Computed values

Within SevenNet-0 (machine-learned potential), AlGa3N3P (Cm, no. 8) is found to have an enthalpy of formation of -0.36 eV atom⁻¹. Within SCAN, IrSiGe (Pmn21) (remark: doubtful: it includes the strain energy of another functional's geometry) is found to have an enthalpy of formation of -0.39 eV atom⁻¹. WTaCu2 (P-6m2) was studied in PET-OMAD-S (machine-learned potential), where its enthalpy of formation equals 0.33 eV atom⁻¹. FePb2 (Fmmm, no. 69) was studied in SevenNet-l3i5 (machine-learned potential), where its enthalpy of formation equals 0.33 eV atom⁻¹. Pb3FeNb2O9 (P-3m1) was studied in MS0 (remark: doubtful: it includes the strain energy of another functional's geometry), where its enthalpy of formation equals -1.94 eV atom⁻¹. Within rSCAN, LiMgGaO3 (Imm2, no. 44) (remark: doubtful: it includes the strain energy of another functional's geometry) is found to have an enthalpy of formation of -2.49 eV atom⁻¹. Ta4W4CuRu (Cmmm, no. 65) was studied in r2SCAN, where its enthalpy of formation equals -0.07 eV atom⁻¹. Within optB86b-vdW, Nb3PtN (Pmmm, no. 47) (remark: doubtful: it includes the strain energy of another functional's geometry) is found to have an enthalpy of formation of -0.68 eV atom⁻¹. Within PBEsol, LaNi2Sn (R-3m) is found to have an enthalpy of formation of -0.49 eV atom⁻¹. Within PET-OMat-S (machine-learned potential), NbMoNiAl (F-43m, no. 216) is found to have an enthalpy of formation of -0.11 eV atom⁻¹. Ba3AsCl3 (Pm-3m) was studied in LDA, where its enthalpy of formation equals -2.16 eV atom⁻¹. Sn3GeSi6 (R3m, no. 160) was studied in SCAN+rVV10 (remark: doubtful: it includes the strain energy of another functional's geometry), where its enthalpy of formation equals 0.17 eV atom⁻¹. SnSi3CGe3 (P3m1, no. 156) was studied in r2SCAN, where its enthalpy of formation equals 0.21 eV atom⁻¹. Within PBEsol, NaLi2BiCl6 (R3, no. 146) is found to have an enthalpy of formation of -1.54 eV atom⁻¹. Within PBEsol, HfTeH2 (I4mm) is found to have an enthalpy of formation of -0.59 eV atom⁻¹. BeCd3Se2Te2 (Fmm2, no. 42) was studied in HSE06 (remark: doubtful: it includes the strain energy of another functional's geometry), where its enthalpy of formation equals -0.64 eV atom⁻¹. Pt4TeS3Se4 (Cm, no. 8) was studied in LDA (remark: doubtful: it includes the strain energy of another functional's geometry), where its enthalpy of formation equals -0.43 eV atom⁻¹. Within PET-OMat-S (machine-learned potential), ZnGa2Se4 (P-42m, no. 111) is found to have an enthalpy of formation of -0.64 eV atom⁻¹. Within r2SCAN, Pd3Si (Pm-3m, no. 221) is found to have an enthalpy of formation of -0.39 eV atom⁻¹. Experimentally, Pd3Si (Pnma) has a formation enthalpy of -253 kJ/mol (298 K). Ba3La4O9 (R32) was studied in MACE-MPA-0 (machine-learned potential), where its enthalpy of formation equals -3.20 eV atom⁻¹. InAl7N5As3 (Pm, no. 6) was studied in HSE06, where its enthalpy of formation equals -0.60 eV atom⁻¹. Within PBEsol, MgAg3B (P63/mmc) is found to have an enthalpy of formation of 0.21 eV atom⁻¹. Li3ClI2 (Imm2) was studied in PBEsol, where its enthalpy of formation equals -1.52 eV atom⁻¹. TiTa2V3N6 (P3m1, no. 156) was studied in PBEsol, where its enthalpy of formation equals -1.34 eV atom⁻¹.